{"formula": "amorphous InZnO_x (In/Zn = 1/2)", "case": "Zn atom (bonded to 4 O; to 5 O without the defect; 3.54 Å from the defect) at an O vacancy holding one H (charge +1; as H on metal; the missing O was bonded to 1 In and 3 Zn; nearest metals Zn at 1.9 Å, Zn at 2.0 Å, In at 2.3 Å, Zn at 2.6 Å and Zn at 3.4 Å)", "xc": "HSE06 on r²SCAN geometries", "remark": "such values missed their lab check; a learned potential made the glass", "quadrupole coupling C_Q of ⁶⁷Zn [MHz]": -24.4}
{"formula": "amorphous InGaZnO_x (In/Ga/Zn molar ratio 1/3/6)", "case": "Zn atom (neighbours O at 1.93, 2.03 and 2.32 Å; H at 1.62 Å; nearest metal Zn at 2.79 Å; 1.62 Å from the defect) at interstitial H (charge -1; as H on metal; nearest metals Zn at 1.6 Å, Zn at 1.8 Å, Ga at 2.5 Å, Zn at 3.1 Å and Zn at 3.3 Å)", "xc": "HSE06 on r²SCAN geometries", "remark": "such values missed their lab check; a learned potential made the glass; usually not the lowest form at this charge", "quadrupole coupling C_Q of ⁶⁷Zn [MHz]": 32.1, "field-gradient asymmetry η": 0.70}
{"formula": "amorphous InGaZnO_x (In/Ga/Zn molar ratio 3/2/1)", "case": "Zn atom (bonded to 3 O and 1 H; to 4 O without the defect; 1.66 Å from the defect) at an O vacancy holding two H (charge 0; as two H on metals; the missing O was bonded to 2 In, 1 Ga and 1 Zn; nearest metals Zn at 1.7 Å, Ga at 2.0 Å, In at 2.8 Å, In at 2.8 Å and In at 3.2 Å)", "xc": "r²SCAN", "remark": "such values missed their lab check; a learned potential made the glass; includes a lasting rearrangement of the glass", "quadrupole coupling C_Q of ⁶⁷Zn [MHz]": 16.7, "field-gradient asymmetry η": 0.42}
{"formula": "amorphous GaZnO_x (Ga/Zn = 1/5)", "case": "Zn atom (bonded to 3 O; to 4 O without the defect; 2.60 Å from the defect) at an O vacancy (charge 0; the missing O was bonded to 5 Zn; nearest metals Zn at 1.9 Å, Zn at 2.0 Å, Zn at 2.1 Å, Zn at 2.4 Å and Zn at 2.6 Å)", "xc": "LAK on r²SCAN geometries", "remark": "such values missed their lab check; a learned potential made the glass", "quadrupole coupling C_Q of ⁶⁷Zn [MHz]": 50.8}
{"formula": "amorphous InZnO_x (In/Zn = 1/5)", "case": "Zn atom (bonded to 4 O; 2.95 Å from the defect) at an O vacancy holding one H (charge +1; as H on metal; the missing O was bonded to 2 In and 1 Zn; nearest metals Zn at 2.0 Å, In at 2.1 Å, In at 2.5 Å, Zn at 2.8 Å and Zn at 3.2 Å)", "xc": "HSE06 on r²SCAN geometries", "remark": "such values missed their lab check; a learned potential made the glass", "quadrupole coupling C_Q of ⁶⁷Zn [MHz]": 35.4}
{"formula": "amorphous GaZnO_x (Ga/Zn = 1/2)", "case": "Zn atom (bonded to 4 O at 1.93 to 1.99 Å), sample 3, generated by quenching, no defect introduced", "xc": "LAK on r²SCAN geometries", "remark": "such values missed their lab check; a learned potential made the glass", "quadrupole coupling C_Q of ⁶⁷Zn [MHz]": -16.6}
{"formula": "amorphous In-Ga-Zn oxide (In:Ga:Zn = 5:1:3)", "case": "Zn atom (bonded to 4 O; 2.05 Å from the defect) at an O vacancy (charge +2; the missing O was bonded to 1 In, 1 Ga and 1 Zn; nearest metals Ga at 1.8 Å, Zn at 2.1 Å, In at 2.4 Å, Zn at 3.3 Å and In at 3.4 Å)", "xc": "LAK on r²SCAN geometries", "remark": "such values missed their lab check; a learned potential made the glass", "quadrupole coupling C_Q of ⁶⁷Zn [MHz]": 45.5}
{"formula": "amorphous InGaZnO_x (In/Ga/Zn molar ratio 1/3/2)", "case": "Zn atom (bonded to 5 O; to 4 O without the defect; 2.52 Å from the defect) at interstitial H (charge -1; as a hydroxyl; nearest metals Ga at 2.3 Å, Zn at 2.5 Å, Zn at 3.0 Å, In at 3.2 Å and Zn at 3.4 Å)", "xc": "LAK on r²SCAN geometries", "remark": "such values missed their lab check; a learned potential made the glass; metals trap two of the electrons, and in HSE06 such forms are almost never as stable as charge +1", "quadrupole coupling C_Q of ⁶⁷Zn [MHz]": 30.8}
{"formula": "amorphous InGaZnO_x (In/Ga/Zn molar ratio 2/1/3)", "case": "Zn atom (bonded to 4 O; 2.48 Å from the defect) at interstitial H (charge -1; as a hydroxyl; nearest metals Zn at 2.3 Å, Zn at 2.3 Å, Zn at 2.5 Å, Zn at 2.6 Å and Zn at 2.8 Å)", "xc": "LAK on r²SCAN geometries", "remark": "such values missed their lab check; a learned potential made the glass; metals trap two of the electrons, and in HSE06 such forms are almost never as stable as charge +1; includes a lasting rearrangement of the glass; the sign means little, as η is near 1", "quadrupole coupling C_Q of ⁶⁷Zn [MHz]": 17.6}
{"formula": "amorphous GaZnO_x (Ga/Zn = 1/1)", "case": "Zn atom (bonded to 4 O; 2.31 Å from the defect) at interstitial H (charge +1; as a hydroxyl; nearest metals Zn at 2.3 Å, Zn at 2.3 Å, Ga at 2.4 Å, Zn at 2.5 Å and Ga at 3.0 Å)", "xc": "LAK on r²SCAN geometries", "remark": "such values missed their lab check; a learned potential made the glass", "quadrupole coupling C_Q of ⁶⁷Zn [MHz]": 23.6}
{"formula": "amorphous InGaZnO_x (In/Ga/Zn molar ratio 2/1/2)", "case": "Zn atom (bonded to 5 O; to 4 O without the defect; 3.91 Å from the defect) at interstitial H (charge -1; as H on metal; nearest metals Ga at 1.7 Å, In at 1.8 Å, Zn at 3.0 Å, In at 3.0 Å and Zn at 3.1 Å)", "xc": "HSE06 on r²SCAN geometries", "remark": "such values missed their lab check; a learned potential made the glass; usually not the lowest form at this charge; includes a lasting rearrangement of the glass", "quadrupole coupling C_Q of ⁶⁷Zn [MHz]": -28.2}
{"formula": "amorphous In-Zn oxide (In:Zn = 1:1)", "case": "Zn atom (neighbours O at 1.82, 1.90 and 1.93 Å; nearest metal In at 3.02 Å; 2.03 Å from the defect) at an O vacancy (charge +2; the missing O was bonded to 1 In and 2 Zn; nearest metals Zn at 2.0 Å, In at 2.1 Å, Zn at 2.4 Å, Zn at 3.4 Å and Zn at 3.4 Å)", "xc": "HSE06 on r²SCAN geometries", "remark": "such values missed their lab check; a learned potential made the glass; includes a lasting rearrangement of the glass", "quadrupole coupling C_Q of ⁶⁷Zn [MHz]": 56.1, "field-gradient asymmetry η": 0.54}
{"formula": "amorphous InZnO_x (In/Zn = 1/3)", "case": "Zn atom (bonded to 4 O; 3.64 Å from the defect) at an O vacancy (charge +2; the missing O was bonded to 4 Zn; nearest metals Zn at 1.9 Å, Zn at 2.1 Å, Zn at 2.4 Å, Zn at 2.9 Å and Zn at 2.9 Å)", "xc": "LAK on r²SCAN geometries", "remark": "such values missed their lab check; a learned potential made the glass", "quadrupole coupling C_Q of ⁶⁷Zn [MHz]": -19.3}
{"formula": "amorphous InGaZnO_x (In/Ga/Zn molar ratio 2/3/1)", "case": "Zn atom (bonded to 5 O; 3.64 Å from the defect) at interstitial H (charge +1; as a hydroxyl; nearest metals Zn at 2.3 Å, Ga at 2.6 Å, In at 2.6 Å, In at 2.7 Å and Ga at 2.9 Å)", "xc": "HSE06 on r²SCAN geometries", "remark": "such values missed their lab check; a learned potential made the glass; the sign means little, as η is near 1", "quadrupole coupling C_Q of ⁶⁷Zn [MHz]": -6.1}
{"formula": "amorphous In-Ga-Zn oxide (In:Ga:Zn = 1:1:2)", "case": "Zn atom (bonded to 4 O; 3.52 Å from the defect) at an O vacancy holding one H (charge +1; as H on metal; the missing O was bonded to 1 Ga and 3 Zn; nearest metals Zn at 1.8 Å, Zn at 1.8 Å, Zn at 2.2 Å, Ga at 2.7 Å and Zn at 3.3 Å)", "xc": "r²SCAN", "remark": "such values missed their lab check; a learned potential made the glass; the sign means little, as η is near 1", "quadrupole coupling C_Q of ⁶⁷Zn [MHz]": -10.6, "field-gradient asymmetry η": 0.95}
{"formula": "amorphous InGaZnO_x (In/Ga/Zn molar ratio 1/4/1)", "case": "Zn atom (bonded to 5 O; 3.32 Å from the defect) at interstitial H (charge -1; as a hydroxyl; nearest metals Ga at 2.5 Å, In at 2.7 Å, In at 2.8 Å, In at 3.2 Å and Ga at 3.2 Å)", "xc": "LAK on r²SCAN geometries", "remark": "such values missed their lab check; a learned potential made the glass; metals trap two of the electrons, and in HSE06 such forms are almost never as stable as charge +1", "quadrupole coupling C_Q of ⁶⁷Zn [MHz]": -13.2}
{"formula": "amorphous In-Ga-Zn oxide (In:Ga:Zn = 1:2:1)", "case": "Zn atom (bonded to 4 O; 2.29 Å from the defect) at an O vacancy holding two H (charge +2; as one H on metal and a hydroxyl; the missing O was bonded to 2 Ga and 1 Zn; nearest metals Ga at 1.6 Å, Zn at 2.7 Å, Ga at 2.8 Å, Ga at 2.8 Å and Ga at 3.1 Å)", "xc": "HSE06 on r²SCAN geometries", "remark": "such values missed their lab check; a learned potential made the glass; the sign means little, as η is near 1", "quadrupole coupling C_Q of ⁶⁷Zn [MHz]": -29.8}
{"formula": "amorphous Ga-Zn oxide (Ga:Zn = 2:1)", "case": "Zn atom (bonded to 4 O at 1.91 to 2.07 Å), defect-free, quenched sample 8", "xc": "LAK on r²SCAN geometries", "remark": "such values missed their lab check; a learned potential made the glass", "quadrupole coupling C_Q of ⁶⁷Zn [MHz]": -14.8}
{"formula": "amorphous In-Zn oxide (In:Zn = 2:1)", "case": "Zn atom (bonded to 4 O at 1.94 to 2.01 Å), defect-free, quenched sample 3", "xc": "r²SCAN with semicore states", "remark": "such values missed their lab check; a learned potential made the glass", "quadrupole coupling C_Q of ⁶⁷Zn [MHz]": 7.4}
{"formula": "amorphous InGaZnO_x (In/Ga/Zn molar ratio 4/2/3)", "case": "Zn atom (bonded to 4 O; 3.99 Å from the defect) at an O vacancy with one H 2.2 Å away (charge -1; as H on metal; the missing O was bonded to 2 In and 2 Ga; the metals nearest to the vacant site are In at 1.5 Å, Zn at 1.7 Å, In at 2.3 Å, Ga at 2.8 Å and Ga at 3.7 Å)", "xc": "HSE06 on r²SCAN geometries", "remark": "such values missed their lab check; a learned potential made the glass; metals trap two of the electrons, and in HSE06 such forms are almost never as stable as charge +1", "quadrupole coupling C_Q of ⁶⁷Zn [MHz]": 24.9}
{"formula": "amorphous GaZnO_x (Ga/Zn = 5/1)", "case": "Zn atom (bonded to 4 O; 2.65 Å from the defect) at an O vacancy holding one H (charge -1; as H on metal; the missing O was bonded to 3 Ga; nearest metals Ga at 1.9 Å, Ga at 2.0 Å, Ga at 2.5 Å, Ga at 2.9 Å and Zn at 3.0 Å)", "xc": "LAK on r²SCAN geometries", "remark": "such values missed their lab check; a learned potential made the glass; metals trap two of the electrons; includes a lasting rearrangement of the glass", "quadrupole coupling C_Q of ⁶⁷Zn [MHz]": -19.1}
{"formula": "amorphous InGaZnO_x (In/Ga/Zn molar ratio 5/1/6)", "case": "Zn atom (bonded to 4 O at 1.94 to 2.12 Å), sample 6, generated by quenching, no defect introduced", "xc": "r²SCAN with semicore states", "remark": "such values missed their lab check; a learned potential made the glass", "quadrupole coupling C_Q of ⁶⁷Zn [MHz]": 19.6}
{"formula": "amorphous InGaZnO4 of low density (5.24 g/cm³)", "case": "Zn atom (neighbours O at 1.94, 2.05 and 2.09 Å; H at 1.54 Å; nearest metal Ga at 2.70 Å; 1.54 Å from the defect) at an O vacancy with one H 2.5 Å away (charge -1; as H on metal; the missing O was bonded to 2 In and 2 Zn; the metals nearest to the vacant site are In at 1.7 Å, Zn at 1.8 Å, In at 2.1 Å, Zn at 2.3 Å and Ga at 3.4 Å)", "xc": "LAK on r²SCAN geometries", "remark": "such values missed their lab check; a learned potential made the glass; it may ionize in a larger cell; metals trap two of the electrons, and in HSE06 such forms are almost never as stable as charge +1; the sign means little, as η is near 1", "quadrupole coupling C_Q of ⁶⁷Zn [MHz]": 41.8, "field-gradient asymmetry η": 0.96}